DFT results

Formula	Symmetry	Method	Density [g/cm³]	Energy above competing phases [meV/atom]	Cohesive energy [eV/atom]	States at Fermi level [per eV per atom]
Ag₈MoS₈Sb₇	P1	r2SCAN+rVV10	5.95	180	3.22	0.12